DFT results

CrPdO₂ in C2/m, uniaxial [010] strain of +1.5%
functional: revPBE
magnetic moment: 0.00 μB/atom

GeSiO₄ in Pmn2₁
functional: GGA-PBEsol
lattice constant a: 2.782 Å
length of lattice vector b: 8.656 Å
cell parameter along the c axis: 4.304 Å
density: 5.277 g cm⁻³
mean nearest-neighbour (NN) spacing: 1.814 Å
distance from germanium to the closest atom in its first coordination shell: 1.846 Å

Pb2Sn4S3Se3 in P2/m
functional: GGA-PBEsol
mean atomic volume: 25.7 A^3/atom

FeNi7 in Fm-3m
functional: GGA-PBE
mean atomic volume: 11.0 A^3/atom

ZrHfF₈ in P2
functional: PBE+D3(BJ)
mean atomic volume: 12.6 A^3/atom

1T-nickel ditelluride in P-3m1, ε_biax = +2% in the (0001) plane
functional: PBE+D3(BJ)
out-of-plane strain normal to (0001): -2.065 %

copper indium sulfide in P6₃/mmc
functional: MS2
theoretical VBM–CBM gap: 1.31 eV
measured: CuInS2 (chalcopyrite, I-42d): band gap = 1.53 eV

Co₇Zr₄Ge₆ in Im-3m, uniaxial [110] strain of -0.5%
functional: GGA-PBE
DOS within ~0.4 eV of EF: 0.544 states/eV per atom
elastic strain energy: 0.314 meV/atom
tension-positive uniaxial stress: -1.339 GPa